First-principles data

DD-RSH-CAM gives V2O5 (P4/n) a calculated lowest direct band-to-band transition energy minus band gap in DD-RSH-CAM of 0.00 eV.
r2SCAN predicts that BaHf2N3 (P63/mmc, hexagonal) has a calculated energy gap of 0.0 eV.
Experimentally, BeSe (sphalerite, F-43m) has a density of 4.315 g/cm³. Experimentally, BeSe (zincblende, F-43m) has a smallest direct gap of 5.5 eV (direct gap at zone centre). r²SCANh gives BeSe (Pmna, orthorhombic) a calculated minimum vertical gap between the valence and conduction bands of 1.79 eV and a ρ of 4.17 g/cm³.
Measurements on Be2GeO4 (R-3) find a density of 3.868 g/cm³ (R-3). r2SCAN predicts that phenakite-type Be2GeO4 has a ρ of 3.89 g/cm³, a decomposition energy (negative if stable) of -14 meV/atom and a cohesive energy of 5.76 eV/atom.
r2SCAN gives the (001) surface plane of Al4BaRh (Pmma, orthorhombic) a vacuum work function of 1.9 eV.
r2SCAN gives Ga3Ge2InS2 (C2, monoclinic) a hydrogenic donor binding energy of 3.9 meV, a donor Bohr radius of 115.9 angstrom and a static permittivity εs in the screened Coulomb potential of a point charge of 16.1.
r2SCAN gives beta-Ga2O3 a magnetic moment per atom of 0.0 μB per atom.
r2SCAN gives AgGe22MgO46 (P-1, triclinic) a ΔHf of -1.8 eV/atom.
derived from HSE06, and from the study of a defect (r²SCAN, against HSE06's band edges) gives interstitial H in Ca3Ga3Ge2TaO14 (P321) an energy of formation of singly positively charged hydrogen with the Fermi energy at the hydrogen donor level of 1.56 eV.
r2SCAN predicts that BaRhSb (P213, cubic) has a bulk modulus B0 of 61 GPa.
HSEsol predicts that Mg26GeSe27 (F-43m) has a mean atomic volume of 26 Å³/atom.
r²SCAN+rVV10 gives the (210) surface plane of Ag2Cl4Mg (Fd-3m, cubic) a surface energy σ of 0.3 J m-2.